Computed values

r2SCAN meta-GGA gives S on O's site next to a vacancy of Ga in beta-Ga2O3 (C2/m) (on the Ga site with 4 O neighbours at a mean 1.84 Å and the O site with 3 Ga neighbours at a mean 1.87 Å, net spin 0 μB at charge +3 and 1 μB at charge +2) (remark: it has rearranged away from the named sites; the same atoms are lower as another defect; one charge is never the lowest (negative U); such energies were too low in their lab check) a vertical photoionization energy (electron release from charge +2) of 2.16 eV.